DFT results

F_O in a-InGaZnO4 (cooling rate 3 K/ps), at an O site originally bonded to Ga at 1.89 Å, Ga at 1.89 Å, Ga at 1.92 Å; DFT-HSE06 (remark: a learned potential made the glass; not checked against measurements; one site in one model; includes a lasting rearrangement of the glass); (+/-) thermodynamic transition level below the conduction band edge: -0.65 eV
interstitial O in amorphous In-Ga oxide (In:Ga = 1:1), at a site where it rests at charge 0 as a peroxide ion, with O bonded to Ga at 1.92 Å, In at 2.27 Å, and O bonded to Ga at 1.91 Å, Ga at 2.05 Å; DFT-HSE06 (remark: a learned potential made the glass; not checked against measurements, and a related check on crystals missed; the RPA puts such levels lower in energy; one site in one model); (0/2-) thermodynamic transition level below the conduction band edge: 0.65 eV